Q: What does DFT (LDA) give for Hf₀.₅Zr₀.₅O₂:Al (Pca2₁, 6.25% cation-site substitution, 1.56% of O sites vacant for charge balance) (epitaxially strained to the (001) plane of the polar phase at -3% biaxial strain, in its own lowest-energy orientation, single Hf₁₅Zr₁₅Al₂O₆₃ SQS) (remark: not checked against measurements)?
A: The shortest edge of the pseudocubic cell is 4.828 Å, the middle edge of the pseudocubic cell is 5.023 Å and the longest edge of the pseudocubic cell is 5.238 Å.

Q: What does DFT-r2SCAN give for N interstitial at the (111) intrinsic stacking fault in Rh (Fm3̄m, #225)?
A: The Bader charge of N (on the lowest site in the fault) is -0.93 e, the distance from N to its nearest atom (on the lowest site in the fault) is 2.007 Å, the Bader charge of N (far from the fault) is -0.91 e, the distance from N to its nearest atom (far from the fault) is 2.001 Å and the relaxation volume (far from the fault) is 8.6 Å³.

Task: estimate the HSE06 on r²SCAN geometries result for an O atom (bonded to 3 Ga; 3.32 Å from the defect) at an O vacancy (charge 0; the missing O was bonded to 3 Ga; nearest metals Ga at 1.4 Å, Ga at 1.5 Å, Ga at 2.3 Å, Ga at 3.2 Å and Ga at 3.6 Å) in a-Ga₂O₃ (remark: such values missed their lab check; a learned potential made the glass).
Answer: quadrupole coupling C_Q of ¹⁷O 4.13 MHz

Q: What does DFT-r2SCAN give for a C interstitial in wurtzite GaN (P6₃mc, #186)?
A: The distance from the C atom to its nearest neighbour, N (charge +4) is 1.22 Å, the distance from the C atom to its nearest neighbour, N (charge +2) is 1.18 Å, the distance from the C atom to its nearest neighbour, N (charge +1) is 1.24 Å and the distance from the C atom to its nearest neighbour, N (charge -1) is 1.39 Å.

Q: What does rev-vdW-DF2//r²SCAN+rVV10 give for the reaction Hf* + 4 F* + 4 SiBr4(g) → Hf vacancy + HfBr4(g) + 4 SiFBr3(g) at a top Hf atom (originally bonded to 5 F and 1 O) on a-HfO₂ surface, F surface density 6.7 nm⁻² (periodic surface cell, 1.19 nm² in area) (remark: r2SCAN+rVV10 missed its lab check on which materials etch; one patch of a glass that a learned potential made; the surface is metastable, as it has a lower form)?
A: The overall reaction energy per atom removed is 2.36 eV.

Q: What does RPBE//rev-vdW-DF2 give for Co(cyclo[CCHCHCHCH])(CO)2 adsorbed on Si-terminated CoSi2(111) precovered with 1.3 Co(Cp) per nm² (1.49 nm² cell) (remark: the same calculation in rev-vdW-DF2 missed its lab check on clean surfaces)?
A: The formation energy (against Co(s), CH4(g), H2O(g) and H2(g)) is 11.20 eV.

Task: estimate the HSE06 on r²SCAN geometries result for a Ga atom (bonded to 5 O at 1.88 to 1.99 Å) in a-InGaZnO₄ (quenched sample no. 2, free of defects) (remark: such values missed their lab check; a learned potential made the glass).
Answer: quadrupole coupling C_Q of ⁷¹Ga 29.0 MHz

Task: estimate the DFT-r2SCAN result for one oxygen atom introduced into the amorphous Ta₄N₅ structure (in one cell, at the highest saddle of the easiest endless path, with nearby atoms Ta 1.96, Ta 2.05, Ta 2.11, N 2.15 Å away) (remark: a learned potential made the glass).
Answer: Bader charge of O -1.20 e, rough partial volume of O 8.9 Å³ and largest displacement of a host atom (one of N) 0.47 Å